r2SCAN predicts that Si-site Se impurity at the 90-degree Shockley partial dislocation in Si (Fd$\bar{3}$m) (Burgers vector 1/6⟨112⟩, line along ⟨110⟩, glide plane (111), core structure: glide set, with the single-period reconstruction, one defect per 15.4 Å of line) (remark: this method missed its lab check; the clean core has a lower form, which was corrected for) has a defect–dislocation interaction energy, attraction counted as positive, Fermi energy 0.08 eV above the valence band edge of 0.92 eV and a defect–dislocation interaction energy, attraction counted as positive, Fermi energy 0.59 eV above the valence band edge of 1.46 eV.
dielectric-dependent r2SCAN hybrid on r2SCAN geometries gives substitutional Nb on the Si site at the C core of the vacancy Frank partial in CSi (P6$_{3}$mc) (4H polytype, b = 1/4[0001], u = ⟨11-20⟩, stacking-fault plane (0001), lowest-energy core model found, linear defect density 1 per 12.3 Å) (remark: the same calculation in r2SCAN missed its lab check in Si) a dislocation binding energy with the Fermi level at the middle of the band gap, positive if attractive, defect charge +1 in the bulk and 0 at the dislocation core of 2.20 eV.